r²SCAN+rVV10 run on Si(111), with one H on each top Si atom, band of the rock of CH3 bonded to C (mixed with the C-C stretch of CH3 bonded to C; the higher in wavenumber of 2 such; 3 modes per cell) at the reacting site after the step Si-H* + Hf(NEtMe)4 → Si-Hf(NEtMe)3* + HNEtMe, 1.2 nm² cell (remark: not checked against measurements; this method's intensities are noisy on Si and Ge, and weak ones by twofold or more; the product may have lower forms) finished: out-of-plane IR intensity per cell = 0.6 km/mol